Computed values

compound & symmetry & theory & computed energy gap [eV] & experiment \\
\hline
InGaO3 (indium gallium oxide) & R3c, no. 161 & PBE0@PBE & 3.72 & InGaO3 (β-Ga2O3 type, C2/m): band gap = 3.3 eV (approximate) \\